Simulation summary

With rev-vdW-DF2, we obtain for a 6-atom Pt cluster on bare β-Si3N4(0001) (lowest form found, unreacted with the surface) (remark: the same calculation in r2SCAN+rVV10 missed its lab check; the program warned about an electronic state; the surface is metastable, as it has a lower form; the flat form isn't level) a mean adsorption energy per atom relative to free atoms (positive = exothermic) of 5.53 eV. Calculations on Mo2 supported on Si(100)-2×1 saturated with NH<sub>2</sub> and H (one of each per dimer, all NH<sub>2</sub> on the same side of the row) (energetically lowest form found, including reactive binding to the surface) with HSE06+D3(BJ)//r2SCAN+rVV10 (remark: the same calculation in r2SCAN+rVV10 missed its lab check; may include a change of the surface itself; an atom lies within the surface; it reacts with the surface, and a lower structure may well be missing) yield a mean adsorption energy per atom relative to free atoms (positive = exothermic) of 3.72 eV. With DFT (PBEsol), we obtain for a 2-atom tin nucleus on the clean TiN(100) surface (most stable configuration found, no reaction with the surface) (remark: the same calculation in r2SCAN+rVV10 missed its lab check; the program warned about an electronic state) a mean adsorption energy per atom relative to free atoms (positive = exothermic) of 3.29 eV. Calculations on a 2-atom Ni cluster on monolayer h-BN (lowest form found, unreacted with the surface) with rev-vdW-DF2 (remark: the same calculation in r2SCAN+rVV10 missed its lab check; the program warned about an electronic state) yield a mean adsorption energy per atom relative to free atoms (positive = exothermic) of 1.84 eV. With HSE06+D3(BJ)//r2SCAN+rVV10, we obtain for In_6 cluster on monolayer MoS<sub>2</sub> (most stable configuration found, no reaction with the surface) (remark: the same calculation in r2SCAN+rVV10 missed its lab check; a larger cell may hold a lower, longer shape) a mean adsorption energy per atom relative to free atoms (positive = exothermic) of 1.97 eV and a binding energy relative to separate adsorbed clusters of 4 and 2 atoms (positive if bound) of 1.10 eV. Calculations on a 4-atom Sn cluster on bare β-Mo<sub>2</sub>N(001) (most stable configuration found, no reaction with the surface) with DFT (PBEsol) (remark: the same calculation in r2SCAN+rVV10 missed its lab check; the program warned about an electronic state) yield a mean adsorption energy per atom relative to free atoms (positive = exothermic) of 4.48 eV. With DFT (PBEsol), we obtain for an adsorbed Pt5 cluster on otherwise adsorbate-free wurtzite ZnO(10-10) (most stable configuration found, no reaction with the surface) (remark: the same calculation in r2SCAN+rVV10 missed its lab check; the program warned about an electronic state) a mean adsorption energy per atom relative to free atoms (positive = exothermic) of 4.69 eV. With HSE06+D3(BJ)//r2SCAN+rVV10, we obtain for Al_4 cluster on monolayer WSe<sub>2</sub> (most stable configuration found, no reaction with the surface) (remark: the same calculation in r2SCAN+rVV10 missed its lab check) a mean adsorption energy per atom relative to free atoms (positive = exothermic) of 2.11 eV and a binding energy relative to separate adsorbed clusters of 2 and 2 atoms (positive if bound) of 2.11 eV.